Calculated properties

r2SCAN predicts that Ru₂NdBa₃O₉ in P6₃/m has a bulk modulus of 123 GPa. r2SCAN gives IrAgCa₂O₆ in P1 a bulk modulus of 98 GPa.